First-principles data

Q: What does HISS give for Ga on Si's site next to Te on Si's site in diamond cubic Si (space group Fd-3m) (net spin 0 μB at charge +1 and 1 μB at charge 0) (remark: depends on the cell's size; such values missed their lab check)?
A: The relaxation energy in charge state +1, from the equilibrium geometry of charge state 0 is 0.02 eV, the SHR in charge state +1, from the geometry of charge state 0 is 1.0, the effective mode energy in charge state +1, one-dimensional +1/0 configuration coordinate is 23 meV, the relaxation energy in charge state 0, from the equilibrium geometry of charge state +1 is 0.02 eV, the SHR in charge state 0, from the geometry of charge state +1 is 0.90 and the effective mode energy in charge state 0, one-dimensional +1/0 configuration coordinate is 20 meV.

Q: What does r2SCAN meta-GGA give for a F–Ti defect pair (F_O–Ti_Hf) in monoclinic HfO2 (space group P21/c, No. 14) (O site, CN = 3 (Hf), d_avg = 2.08 Å, M = 1 μB (q = 0), 2 μB (q = -1)) (remark: from an extrapolated curve; such values missed their lab check)?
A: The relaxation energy in charge state -1, from the equilibrium geometry of charge state 0 is 0.68 eV and the SHR in charge state -1, from the geometry of charge state 0 is 13.